Calculated properties

Task: estimate the DD-PBE0 on HSE06 geometries result for a nitrogen monovacancy paired with a silicon dopant on a boron site in h-boron nitride (at the measured lattice, charge +1, spin 1/2, about C2 symmetry, nucleus: B with 3 N at 1.43 to 1.44 Å, 2.45 Å from the atom with the most spin, mean of 2 alike).
Answer: isotropic ¹¹B hyperfine coupling a 13.8 MHz, axial ¹¹B hyperfine coupling b (A∥ = a + 2b) 1.82 MHz, quadrupole coupling eQVzz/h of ¹¹B 3.74 MHz and net spin on the atom (in its Voronoi cell) 0.012 electrons